We ran PET-OMat-S (machine-learned potential) on W6PtCo (Pm-3) and found that its lowest optical phonon at the zone centre (negative if imaginary) is 75.90 cm⁻¹.

When O5 Sb1 Ta1 (Pm, monoclinic) is calculated with PET-OMAD-S (machine-learned potential), the lowest optical phonon at the zone centre (negative if imaginary) is 61.46 cm⁻¹.

When a 2D slab of GeSe (germanium monoselenide) is calculated with PW91, the lowest optical phonon at the zone centre (negative if imaginary) is 73.08 cm⁻¹.

When titania-II (Pbcn, orthorhombic) is calculated with r2SCAN, the lowest optical phonon at the zone centre (negative if imaginary) is 147.7 cm⁻¹.